Calculated properties

crystal & system & theory & remark & result \\
\hline
densified amorphous SiO2 & one Kr atom, at one cell's bottleneck, in a ring of 8 Si and 8 O atoms, centred 1.84 Å from the nearest atom of the undisturbed glass, closest contact Kr to O 2.57 Å, at the transition state & r2SCAN+rVV10 & the glass is a bond-switching model & highest harmonic frequency of the guest (host atoms fixed) 200 cm-1; harmonic wavenumber ν̃ of the 2nd highest guest mode in a rigid glass matrix 130 cm-1 \\
porous organosilicate glass (SiCOH) with a CH3:Si ratio of 2:3 (Si$_{27}$C$_{18}$O$_{45}$H$_{54}$ model) & one CO2 molecule, transition state with closest guest–host pair O···H at 2.64 Å, in one cell's bottleneck centred 2.5 Å from the nearest atom of the glass without the guest & r2SCAN+rVV10 & the glass is a bond-switching model; one of the path's saddles is unconfirmed, so the barrier may be too low & 7th highest harmonic vibrational wavenumber of the guest in the rigid glass 40 cm-1; 8th highest harmonic vibrational wavenumber of the guest in the rigid glass 30 cm-1 \\